## Cd2 P2 Se6 (C2/m)
r2SCAN+rVV10 shifted to the HSE06 gap results
computed blueshift of the absorption onset from the bandgap: 0.77 eV
energy at which direct absorption first reaches 10 per micrometre: 3.20 eV
α_dir(589 nm): 0.00 per μm
ideal solar cell efficiency for a 0.5 μm thick absorber with direct absorption only: 5.5 %

## delafossite AuAlO2 (R-3m)
r2SCAN shifted to the HSE06 gap results
computed blueshift of the absorption onset from the bandgap: 0.97 eV
energy at which direct absorption first reaches 10 per micrometre: 2.76 eV
α_dir(589 nm): 0.00 per μm
ideal solar cell efficiency for a 0.5 μm thick absorber with direct absorption only: 5.0 %

## Ga2Po5 (I4/m)
r2SCAN+rVV10 shifted to the HSE06 gap results
computed blueshift of the absorption onset from the bandgap: 0.03 eV
energy at which direct absorption first reaches 10 per micrometre: 1.59 eV
α_dir(589 nm): 62 per μm
ideal solar cell efficiency for a 0.5 μm thick absorber with direct absorption only: 30.0 %

## Cd2 Ir1 Na2 O6 (C2/m)
r2SCAN shifted to the HSE06 gap results
computed blueshift of the absorption onset from the bandgap: 0.06 eV
energy at which direct absorption first reaches 10 per micrometre: 1.83 eV
α_dir(589 nm): 57 per μm
ideal solar cell efficiency for a 0.5 μm thick absorber with direct absorption only: 28.8 %

## Au1 Ge1 Rb1 Se3 (C2/m)
r2SCAN+rVV10 shifted to the HSE06 gap results
computed blueshift of the absorption onset from the bandgap: 0.21 eV
energy at which direct absorption first reaches 10 per micrometre: 2.84 eV
α_dir(589 nm): 1.8 per μm
ideal solar cell efficiency for a 0.5 μm thick absorber with direct absorption only: 20.1 %

## Cs1 Cu1 Se3 Zr1 (Cmcm)
r2SCAN+rVV10 shifted to the HSE06 gap results
computed blueshift of the absorption onset from the bandgap: 0.04 eV
energy at which direct absorption first reaches 10 per micrometre: 2.19 eV
α_dir(589 nm): 8.1 per μm
ideal solar cell efficiency for a 0.5 μm thick absorber with direct absorption only: 29.4 %

## Cu3 Te3 Y1 (Pnnm)
r2SCAN shifted to the HSE06 gap results
computed blueshift of the absorption onset from the bandgap: 0.37 eV
energy at which direct absorption first reaches 10 per micrometre: 1.87 eV
α_dir(589 nm): 22 per μm
ideal solar cell efficiency for a 0.5 μm thick absorber with direct absorption only: 23.4 %

## Cl1 Cu1 Se1 Te1 (P2_1/c)
r2SCAN+rVV10 shifted to the HSE06 gap results
computed blueshift of the absorption onset from the bandgap: 0.19 eV
energy at which direct absorption first reaches 10 per micrometre: 2.22 eV
α_dir(589 nm): 4.2 per μm
ideal solar cell efficiency for a 0.5 μm thick absorber with direct absorption only: 21.4 %

## Ag1 Ba1 S3 Y1 (P2_1/m)
r2SCAN+rVV10 shifted to the HSE06 gap results
computed blueshift of the absorption onset from the bandgap: 0.60 eV
energy at which direct absorption first reaches 10 per micrometre: 3.76 eV
α_dir(589 nm): 0.022 per μm
ideal solar cell efficiency for a 0.5 μm thick absorber with direct absorption only: 7.7 %

## F6 Ir1 Sr1 (P-1)
r2SCAN shifted to the HSE06 gap results
computed blueshift of the absorption onset from the bandgap: 0.10 eV
energy at which direct absorption first reaches 10 per micrometre: 5.18 eV
α_dir(589 nm): 0.00 per μm
ideal solar cell efficiency for a 0.5 μm thick absorber with direct absorption only: 5.2 %

## Li1 Na1 S5 U2 (I4/m)
r2SCAN shifted to the HSE06 gap results
computed blueshift of the absorption onset from the bandgap: 0.11 eV
energy at which direct absorption first reaches 10 per micrometre: 2.18 eV
α_dir(589 nm): 4.8 per μm
ideal solar cell efficiency for a 0.5 μm thick absorber with direct absorption only: 22.5 %

## YAgSnTe3 (P21/m)
r2SCAN+rVV10 shifted to the HSE06 gap results
computed blueshift of the absorption onset from the bandgap: 0.65 eV
energy at which direct absorption first reaches 10 per micrometre: 2.12 eV
α_dir(589 nm): 9.0 per μm
ideal solar cell efficiency for a 0.5 μm thick absorber with direct absorption only: 19.0 %